## CrInSe3 (#11)
r2SCAN+rVV10 results
formation energy per atom: -0.71 eV per atom

## Li2CrVP4O14 (#1)
r2SCAN+U results
site-projected magnetic moment of Cr: 2.43 Bohr magnetons
site-projected magnetic moment of V: 1.55 Bohr magnetons

## AlGa2 (#12)
r2SCAN meta-GGA results
resistivity–mean free path product along the worst axis: 7.24 ×10⁻¹⁶ Ω m²

## DyNaP2S6 (#2)
r2SCAN meta-GGA results
CBM effective mass: 1.10 m₀